Simulation summary

According to GGA-PBEsol, ordered CdS0.25Se0.75 (Cm) (+3% uniaxial strain along [010]) has a lattice parameter a of 15.55 Å, a length of lattice vector b of 4.379 Å, a length of lattice vector c of 7.249 Å, a ρ_calc of 5.461 g cm⁻³, an average nearest-neighbor distance of 2.581 Å and a minimum distance from Cd to its nearest neighbors of 2.535 Å.
At the GGA-PBEsol level, Ni3Zn3GaSb (Amm2) (at 8 GPa) shows a lattice parameter a of 4.190 Å, a length of lattice vector b of 5.294 Å, a length of lattice vector c of 9.177 Å, a ρ_calc of 9.196 g cm⁻³, an average nearest-neighbor distance of 2.484 Å and a minimum distance from Ga to its nearest neighbors of 2.465 Å.
At the GGA-PBE level, Sr2RuNbO6 (I4/m) (-1.5% biaxial strain in the (001) plane) shows a lattice parameter a of 5.560 Å, a length of lattice vector c of 8.138 Å, a ρ_calc of 6.140 g cm⁻³, an average nearest-neighbor distance of 2.116 Å, a minimum distance from Nb to its nearest neighbors of 1.973 Å and a longest Nb–X distance (X = first-shell neighbor) of 2.014 Å.
At the r²SCAN level, SnSi5C4Ge2 (Cm) (+1.5% biaxial strain in the (010) plane) shows a lattice parameter a of 18.00 Å, a length of lattice vector b of 3.387 Å, a length of lattice vector c of 6.073 Å, a ρ_calc of 4.266 g cm⁻³, an average nearest-neighbor distance of 2.037 Å and a minimum distance from Si to its nearest neighbors of 1.873 Å.
According to GGA-PBE, cubic strontium stannate has a lattice parameter a of 4.112 Å, a ρ_calc of 6.074 g cm⁻³, an average nearest-neighbor distance of 2.226 Å and a minimum nearest-neighbour distance for Sn of 2.056 Å. In experiments on SrSnO3 (orthorhombic, Pnma), the density is 6.56 g/cm³ (powder, X-ray density).
At the GGA-PBEsol level, HfSnO4 (Cmmm) (+1% uniaxial strain along [010]) shows a lattice parameter a of 6.780 Å, a length of lattice vector b of 6.893 Å, a length of lattice vector c of 3.185 Å, a ρ_calc of 8.059 g cm⁻³, an average nearest-neighbor distance of 2.074 Å and a minimum distance from O to its nearest neighbors of 2.065 Å.
At the r²SCAN level, a sheet of MoReS4 shows a lattice parameter a of 3.164 Å, a length of lattice vector b of 5.569 Å, an average nearest-neighbor distance of 2.386 Å and a thickness excluding van der Waals radii of 3.203 Å.
At the GGA-PBEsol level, SrTiSn2Si2 (Amm2) shows a lattice parameter a of 6.795 Å, a length of lattice vector b of 3.930 Å, a length of lattice vector c of 9.994 Å, a ρ_calc of 5.339 g cm⁻³ and an average nearest-neighbor distance of 2.796 Å.
According to GGA-PBE, Zr2CrSi6 (C222) has a lattice parameter a of 4.799 Å, a length of lattice vector b of 8.535 Å, a length of lattice vector c of 6.662 Å, a ρ_calc of 4.905 g cm⁻³, an average nearest-neighbor distance of 2.554 Å and a minimum distance from Zr to its nearest neighbors of 2.656 Å.
According to GGA-PBE, GeSi8C3 (Cm) (+1% uniaxial strain along [001]) has a lattice parameter a of 9.705 Å, a length of lattice vector b of 3.393 Å, a length of lattice vector c of 12.12 Å, a ρ_calc of 2.810 g cm⁻³, an average nearest-neighbor distance of 1.961 Å and a minimum distance from C to its nearest neighbors of 1.613 Å.
At the GGA-PBEsol level, Pb2AlTaO6 (P4/mmm) shows a lattice parameter a of 3.946 Å, a length of lattice vector c of 7.815 Å, a ρ_calc of 9.805 g cm⁻³, an average nearest-neighbor distance of 2.083 Å, a minimum distance from Ta to its nearest neighbors of 1.973 Å and a longest Ta–X distance (X = first-shell neighbor) of 1.985 Å.
At the GGA-PBEsol level, B2 iron monoaluminide (at 5 GPa) shows a lattice parameter a of 2.822 Å, a ρ_calc of 6.119 g cm⁻³, an average nearest-neighbor distance of 2.444 Å, a minimum distance from Fe to its nearest neighbors of 2.444 Å, a longest Fe–X distance (X = first-shell neighbor) of 2.444 Å and a relative volume change of -2.451 %. In the lab, FeAl (CsCl type, Pm-3m) at ambient pressure shows a = 2.903 Å. In the lab, FeAl (Pm-3m) at ambient pressure shows a density of 5.56 g/cm³.
According to r²SCAN, HfNbNO3 (P21) has a lattice parameter a of 5.045 Å, a length of lattice vector b of 5.079 Å, a length of lattice vector c of 5.283 Å, a ρ_calc of 8.285 g cm⁻³, an average nearest-neighbor distance of 2.011 Å and an angle β between the conventional lattice vectors a and c of 99.15 deg.
At the GGA-PBEsol level, SrCd4S5 (R-3m) (at 6 GPa) shows a lattice parameter a of 3.837 Å, a length of lattice vector c of 46.15 Å, a ρ_calc of 5.907 g cm⁻³, an average nearest-neighbor distance of 2.676 Å, a minimum distance from S to its nearest neighbors of 2.646 Å and a longest S–X distance (X = first-shell neighbor) of 2.838 Å.
At the GGA-PBEsol level, GaAlO3 (Cm) (-0.75% biaxial strain in the (100) plane) shows a lattice parameter a of 12.16 Å, a length of lattice vector b of 2.960 Å, a length of lattice vector c of 5.680 Å, a ρ_calc of 4.835 g cm⁻³, an average nearest-neighbor distance of 1.823 Å and a minimum distance from Ga to its nearest neighbors of 1.819 Å.
According to PBE+D3(BJ), TaW3S4Se4 (P3m1) has a lattice parameter a of 3.253 Å, a length of lattice vector c of 24.80 Å, a ρ_calc of 8.597 g cm⁻³ and an average nearest-neighbor distance of 2.466 Å.